Computed values

| Compound | Symmetry | Case | Theory | Remark | Result |
|---|---|---|---|---|---|
| SnIn2Ag3 | P4/mmm | under uniaxial strain of +2.25% in the [100] direction | DFT (LDA) | doubtful | E_strain 1.233 meV atom⁻¹ |
| PbSnSeTe | P4/mmm | +3% [001] uniaxial strain, lateral dimensions fixed | DFT (r2SCAN) | - | E_strain 9.605 meV atom⁻¹; uniaxial tensile stress (negative in compression) 3.111 GPa |
| SnVSe4 | - | sheet, uniaxial ε = -1% along the shortest lattice translation | PET-OMat-S (machine-learned potential) | - | E_strain 0.539 meV atom⁻¹; uniaxial membrane stress (negative in compression) -0.438 N/m |
| ScYB2O6 | R-3 | biaxial ε∥ = +1%, (0001) plane | PET-OMat-S (machine-learned potential) | - | E_strain 1.956 meV atom⁻¹; average in-plane stress (tensile positive) 2.781 GPa |
| CdPb3SeTe3 | Pmmm | under uniaxial strain of -1.2% in the [010] direction | DFT (PBE) | doubtful | E_strain 1.612 meV atom⁻¹ |
| Zn4SSe2Te | I-4 | under uniaxial strain of +0.75% in the [100] direction | Stillinger-Weber (force field) | - | E_strain 0.287 meV atom⁻¹; uniaxial tensile stress (negative in compression) 0.522 GPa |
| CuPt-ordered In2PAs | R3m | biaxial ε∥ = +3%, (0001) plane | GFN1-xTB (tight binding) | - | E_strain 14.81 meV atom⁻¹; average in-plane stress (tensile positive) 2.861 GPa |
| Zn5SeTe4 | Imm2 | +0.75% biaxial strain in the (001) plane | PET-OMat-S+D3(BJ) (machine-learned potential) | - | E_strain 0.546 meV atom⁻¹; average in-plane stress (tensile positive) 0.422 GPa |
| InScN2 | C2/m | biaxial ε∥ = +2.25%, (001) plane | MACE-MPA-0 (machine-learned potential) | - | E_strain 13.66 meV atom⁻¹; average in-plane stress (tensile positive) 7.625 GPa |
| NiPtGeSi | Pm | biaxial ε∥ = -1.2%, (001) plane | PET-MAD-S 1.6 (machine-learned potential) | - | E_strain 3.094 meV atom⁻¹; average in-plane stress (tensile positive) -2.949 GPa |
| BiSn5Cu3Au3 | P3m1 | biaxial ε∥ = +2.4%, (0001) plane | PET-OMAD-S (machine-learned potential) | - | E_strain 9.714 meV atom⁻¹; average in-plane stress (tensile positive) 3.017 GPa |
| Ti2GeSi3 | C222 | under uniaxial strain of +2.4% in the [001] direction | MACE-MPA-0 (machine-learned potential) | - | E_strain 6.281 meV atom⁻¹; uniaxial tensile stress (negative in compression) 5.740 GPa |
| ErCsSe4 | P4/nbm | under uniaxial strain of +0.8% in the [001] direction | SevenNet-l3i5 (machine-learned potential) | not the ground state | E_strain 0.225 meV atom⁻¹; uniaxial tensile stress (negative in compression) 0.295 GPa |
| In3As2Sb | P3m1 | +3.6% shear strain between [1-100] and [0001] | PET-OMat-S (machine-learned potential) | - | E_strain 2.408 meV atom⁻¹; tangential stress 0.671 GPa |
| Ga3AlSb4 | Cm | +2.4% biaxial strain in the (001) plane | DFT (PBEsol) | - | E_strain 9.181 meV atom⁻¹; average in-plane stress (tensile positive) 2.119 GPa |
| Ga2PbO4 | Cc | biaxial ε∥ = +1.5%, (001) plane | PET-OMat-S (machine-learned potential) | - | E_strain 2.762 meV atom⁻¹; average in-plane stress (tensile positive) 1.829 GPa |